Computed values

melt-quenched amorphous InGaZnO<sub>4</sub> (quench rate 3 K/ps), O atom (bonded to 1 In, 1 Ga and 1 Zn; 3.56 Å from the defect) at an O vacancy with one H 2.1 Å away (charge -1; as H on metal; the missing O was bonded to 2 In, 1 Ga and 1 Zn; the metals nearest to the vacant site are In at 1.3 Å, In at 2.1 Å, Ga at 2.3 Å, Zn at 2.7 Å and Ga at 3.4 Å) by DFT-r2SCAN (remark: not checked against measurements; a learned potential made the glass; metals trap two of the electrons, and in HSE06 such forms are almost never as stable as charge +1; without the cell's charged background, about 0.2 eV higher per unit of positive charge; with the core hole its sign may differ) → ΔE<sub>B</sub>(O 1s, initial state) with respect to the pristine-film O average -0.32 eV, initial-state O 1s core-level shift (CLS) from the same atom's binding energy in the pristine structure -0.08 eV